First-principles data

| Formula | Symmetry | System | Method | Remark | Result |
|---|---|---|---|---|---|
| zirconium nitride (ZrN) | Fm-3m | V_N–Cl complex, Cl neighboring 6 Zr and 12 N, vacancy creation included, reference states: Cl2(g) for added Cl, elemental nitrogen for removed N | RPBE on rescaled r²SCAN geometries | not checked against measurements | E_sol (no ZPE) 4.02 eV; ΔE_sol (with r2SCAN ZPE correction) 4.07 eV |
| an extra La atom in amorphous SiOCN with 11% H | - | charge 0, mean over cells' lowest sites | r2SCAN | not checked against measurements; the glass is a bond-switching model; charge or spin leaves the guest in some cells | formation energy with μ_La = E(bulk La) -1.56 eV; solution energy relative to an isolated La atom -5.49 eV |
| an extra Al atom in amorphous Zn2SiO4 | - | charge +3, Fermi level at mid-gap, mean over cells' lowest sites | HSE06 on r²SCAN geometries | not checked against measurements; a learned potential made the glass | solution energy relative to an isolated Al atom -9.51 eV |
| Li_i in amorphous ZnSnO3 | - | charge state +1, EF at midgap, averaged over the lowest-energy site of each cell | r²SCAN+rVV10 on r²SCAN geometries | not checked against measurements; a learned potential made the glass | formation energy with μ_Li = E(bulk Li) -3.56 eV; solution energy relative to an isolated Li atom -5.18 eV |
| an extra Ir atom in amorphous Si3N4 | - | charge +2, Fermi level at mid-gap, mean over cells' lowest sites | DD-PBE0 on r²SCAN geometries | not checked against measurements; a learned potential made the glass; the guest binds to a flaw of the glass in some cells | solution energy relative to an isolated Ir atom -2.56 eV |
| tantalum diboride (TaB2) | P6/mmm | aluminum at the boron position (AlB) | optB86b-vdW on r²SCAN geometries | not checked against measurements | defect formation energy of dissolved Al, chemical potentials fixed by bulk Al and bulk B 3.96 eV |
| TaC | Fm-3m | F trapped at a vacancy of C, F next to 6 Ta and 12 C, including the vacancy's formation, F taken from HF with release of H2, removed C referred to the pure element | r2SCAN | not checked against measurements | E_sol (no ZPE) 1.14 eV; dissolution energy including zero-point vibrational energy 1.05 eV |
| CuAl2 | I4/mcm | N trapped at a vacancy of Al, N next to 4 Al, including the vacancy's formation, N taken from NH3 with release of H2, removed Al referred to the pure element | r²SCAN+rVV10 on rescaled r²SCAN geometries | not checked against measurements | E_sol (no ZPE) 0.62 eV; ΔE_sol (with r2SCAN ZPE correction) 0.21 eV |
| Al_i in amorphous SrTiO3 | - | charge state +3, EF at midgap, averaged over the lowest-energy site of each cell | HSE06 on r²SCAN geometries | not checked against measurements; a learned potential made the glass | solution energy relative to an isolated Al atom -7.98 eV |
| tantalum hemicarbide (Ta2C) | P-3m1 | copper at the tantalum position (CuTa), chemical-potential range limited by precipitation of the pure elements or by vacancies forming spontaneously, without other compounds as competing phases | RPBE on r²SCAN geometries | not checked against measurements | heat of solution of bulk copper at the Ta-rich limit 3.30 eV; heat of solution of bulk copper at the C-rich limit 2.31 eV |
| TiAl3 | I4/mmm | Co on Ti's site, rich limits set by the pure elements or spontaneous vacancies, ignoring other compounds | PBEsol on r²SCAN geometries | not checked against measurements | heat of solution of bulk cobalt at the Ti-rich limit 1.36 eV; heat of solution of bulk cobalt at the Al-rich limit -0.26 eV |
| densified form of amorphous SiO2 | - | one Xe atom, guest in the most stable position of one cell, its centre 2.41 Å from the nearest atom of the empty glass, nearest guest–host pair Xe–O at 2.92 Å | rev-vdW-DF2 on r²SCAN+rVV10 geometries | not checked against measurements; the glass is a bond-switching model | dissolution energy (referenced to the free gas, negative if favorable) 1.26 eV |